COSe in R3m, +4.5% biaxial strain in the (10-10) plane; rVV10; atomic volume 23.7 Å³ per atom
BaSbAs₂ in C2/m; DFT (r2SCAN); atomic volume 30.3 Å³ per atom